Calculations on the reaction Ti(N(CH3)2)2Cl2* → Ti(CH3NCH2)(N(CH3)2)Cl2* + H* on Al-terminated γ-TiAl(110) precovered with 6.6 H per nm² (1.37 nm² cell) with rev-vdW-DF2 (remark: this method missed its lab check on clean surfaces' barriers; the layer rearranges into a lower form than its reference; the layer has a lower arrangement that the search missed; counts from the reactant's rearranged layer; the top may be too high, as its layer is in a higher form than the reactant's) yield an activation barrier from the adsorbed reactant of 1.73 eV.
With rev-vdW-DF2 on r²SCAN+rVV10 geometries, we obtain for the reaction Ge-Ge + HF → Ge-F + H-Ge of one molecule with one Ge-Ge bond in amorphous GeSe (at one 2.5 Å bond picked as typical, with the attacked Ge bonded to 2 Se and 2 Ge, and the leaving Ge to 2 Se and 2 Ge at angles of 92°, 99° and 144° to the bond) (remark: not checked against measurements; a learned potential made the glass) an energy of the molecule beside the bond before it reacts (relative to the free gas and the empty glass) of -0.45 eV.